Au2RhNi in P4mm | DFT-r2SCAN | imaginary dielectric function ε_2 (interband only) at 0.5 eV: 98 | imaginary dielectric function ε_2 (interband only) at 0.75 eV: 60 | imaginary dielectric function ε_2 (interband only) at 1 eV: 58 | imaginary dielectric function ε_2 (interband only) at 1.25 eV: 38 | imaginary dielectric function ε_2 (interband only) at 1.5 eV: 34 | imaginary dielectric function ε_2 (interband only) at 2 eV: 22
SrLa2Ir9 in R-3m | DFT-r2SCAN | imaginary dielectric function ε_2 (interband only) at 0.5 eV: 95 | imaginary dielectric function ε_2 (interband only) at 0.75 eV: 62 | imaginary dielectric function ε_2 (interband only) at 1 eV: 49 | imaginary dielectric function ε_2 (interband only) at 1.25 eV: 37 | imaginary dielectric function ε_2 (interband only) at 1.5 eV: 39 | imaginary dielectric function ε_2 (interband only) at 2 eV: 31
Sr2LaNi4Ga2 in C2/m | DFT-r2SCAN | imaginary dielectric function ε_2 (interband only) at 0.5 eV: 69 | imaginary dielectric function ε_2 (interband only) at 0.75 eV: 38 | imaginary dielectric function ε_2 (interband only) at 1 eV: 29 | imaginary dielectric function ε_2 (interband only) at 1.25 eV: 21 | imaginary dielectric function ε_2 (interband only) at 1.5 eV: 19 | imaginary dielectric function ε_2 (interband only) at 2 eV: 13
GaIrZr in P-62m | DFT-r2SCAN | imaginary dielectric function ε_2 (interband only) at 0.5 eV: 80 | imaginary dielectric function ε_2 (interband only) at 0.75 eV: 36 | imaginary dielectric function ε_2 (interband only) at 1 eV: 19 | imaginary dielectric function ε_2 (interband only) at 1.25 eV: 12 | imaginary dielectric function ε_2 (interband only) at 1.5 eV: 8.8 | imaginary dielectric function ε_2 (interband only) at 2 eV: 17
Zn7Cu5Sc in Imm2 | DFT-r2SCAN | imaginary dielectric function ε_2 (interband only) at 3 eV: 11 | imaginary dielectric function ε_2 (interband only) at 5 eV: 5.9
AlCr4Ti in F-43m | DFT-r2SCAN | imaginary dielectric function ε_2 (interband only) at 3 eV: 21 | imaginary dielectric function ε_2 (interband only) at 5 eV: 11
Al3Ga4AgSr2 in P-4m2 | DFT-r2SCAN | imaginary dielectric function ε_2 (interband only) at 0.5 eV: 41 | imaginary dielectric function ε_2 (interband only) at 0.75 eV: 24 | imaginary dielectric function ε_2 (interband only) at 1 eV: 28 | imaginary dielectric function ε_2 (interband only) at 1.25 eV: 19 | imaginary dielectric function ε_2 (interband only) at 1.5 eV: 23 | imaginary dielectric function ε_2 (interband only) at 2 eV: 19
PtNi6Ca3C2 in R-3m | DFT-r2SCAN | imaginary dielectric function ε_2 (interband only) at 0.5 eV: 66 | imaginary dielectric function ε_2 (interband only) at 0.75 eV: 43 | imaginary dielectric function ε_2 (interband only) at 1 eV: 26 | imaginary dielectric function ε_2 (interband only) at 1.25 eV: 27 | imaginary dielectric function ε_2 (interband only) at 1.5 eV: 26 | imaginary dielectric function ε_2 (interband only) at 2 eV: 19
Al2ZnCu4Ti in I4_1/amd | DFT-r2SCAN | imaginary dielectric function ε_2 (interband only) at 0.5 eV: 58 | imaginary dielectric function ε_2 (interband only) at 0.75 eV: 49 | imaginary dielectric function ε_2 (interband only) at 1 eV: 46 | imaginary dielectric function ε_2 (interband only) at 1.25 eV: 39 | imaginary dielectric function ε_2 (interband only) at 1.5 eV: 27 | imaginary dielectric function ε_2 (interband only) at 2 eV: 22
AlMoSc in Imma | DFT-r2SCAN | imaginary dielectric function ε_2 (interband only) at 0.5 eV: 60 | imaginary dielectric function ε_2 (interband only) at 0.75 eV: 41 | imaginary dielectric function ε_2 (interband only) at 1 eV: 43 | imaginary dielectric function ε_2 (interband only) at 1.25 eV: 33 | imaginary dielectric function ε_2 (interband only) at 1.5 eV: 23 | imaginary dielectric function ε_2 (interband only) at 2 eV: 22
Hf2NbRh in P4/mmm | DFT-r2SCAN | imaginary dielectric function ε_2 (interband only) at 3 eV: 14 | imaginary dielectric function ε_2 (interband only) at 5 eV: 12
ZnNi3Y4 in Pmm2 | DFT-r2SCAN | imaginary dielectric function ε_2 (interband only) at 3 eV: 10 | imaginary dielectric function ε_2 (interband only) at 5 eV: 4.6
IrMnSrSi2 in I-4m2 | DFT-r2SCAN | imaginary dielectric function ε_2 (interband only) at 0.5 eV: 25 | imaginary dielectric function ε_2 (interband only) at 0.75 eV: 29 | imaginary dielectric function ε_2 (interband only) at 1 eV: 20 | imaginary dielectric function ε_2 (interband only) at 1.25 eV: 18 | imaginary dielectric function ε_2 (interband only) at 1.5 eV: 16 | imaginary dielectric function ε_2 (interband only) at 2 eV: 15
Bi2Sn2Ba3 in C2/m | r2SCAN+rVV10 | imaginary dielectric function ε_2 (interband only) at 0.5 eV: 23 | imaginary dielectric function ε_2 (interband only) at 0.75 eV: 31 | imaginary dielectric function ε_2 (interband only) at 1 eV: 22 | imaginary dielectric function ε_2 (interband only) at 1.25 eV: 18 | imaginary dielectric function ε_2 (interband only) at 1.5 eV: 14 | imaginary dielectric function ε_2 (interband only) at 2 eV: 11
Rh2YSi2 in I4/mmm | DFT-r2SCAN | imaginary dielectric function ε_2 (interband only) at 3 eV: 9.7 | imaginary dielectric function ε_2 (interband only) at 5 eV: 6.9
TiLuSi in P4/nmm | DFT-r2SCAN | imaginary dielectric function ε_2 (interband only) at 0.5 eV: 27 | imaginary dielectric function ε_2 (interband only) at 0.75 eV: 23 | imaginary dielectric function ε_2 (interband only) at 1 eV: 21 | imaginary dielectric function ε_2 (interband only) at 1.25 eV: 23 | imaginary dielectric function ε_2 (interband only) at 1.5 eV: 19 | imaginary dielectric function ε_2 (interband only) at 2 eV: 18